Compound; Symmetry; Case; Functional; Remark; Result
KNaHfF6; P312, No. 149; -; DFT-r2SCAN; without LO-TO splitting; highest phonon wavenumber at q = 0 (without LO–TO splitting) 583 cm⁻¹
antiperovskite Ca3SnO; Pm-3m, No. 221; under biaxial strain of +1.5% in the (111) plane, other dimensions fixed; DFT-r2SCAN; without LO-TO splitting; highest phonon wavenumber at q = 0 (without LO–TO splitting) 285 cm⁻¹
ScSbO4; P21/c, No. 14; -; GW (G0W0 from HSE06); -; theoretical min. direct gap 4.902 eV
Ga6Se5S; P3m1; +0.8% uniaxial strain along [1-100]; rVV10; -; min. optical phonon freq. at Γ (imag. as negative) 16.17 cm⁻¹